HSE06-D3(BJ)//r2SCAN+rVV10 gives the reaction O-[C5H13O2Si]* + Mo(NtBu)2(NMe2)2 → O-Mo(NtBu)2(NMe2)* + [C5H13O2Si]NMe2 (Mo(NtBu)2(NMe2)2 = bis(tert-butylimido)bis(dimethylamido)molybdenum) at a full inhibitor layer of trimethoxy(propyl)silane (bound by Si(nPr)(OMe)3 + H* → SiC5H13O2* + CH4O; 2.8 per nm²) on amorphous SiO2 with 4.1 OH per nm² (1.45 nm² cell) (remark: not checked against measurements; from a constrained structure, not a true saddle; one patch of a glass that a learned potential made; the slab has a lower form) an apparent activation energy relative to the separated reactants of 4.30 eV and a reaction barrier from the adsorbed state of 5.10 eV.